K₃SbTe₃ in P2₁3 / r2SCAN+rVV10 / formation energy from the elements: -0.9 eV atom⁻¹
MgB₁₂ in Fm3̄m / r2SCAN+rVV10 / calculated electronic band gap: 0.5 eV
Sc₄SbTe₃ in P6₃/mmc, (101̄2) face / r2SCAN / surface energy per unit area: 0.8 J m⁻²
Ca2CuO2Cl2 in I4/mmm / r2SCAN+rVV10 / area fraction of {001} facets in the Wulff shape: 63.6 %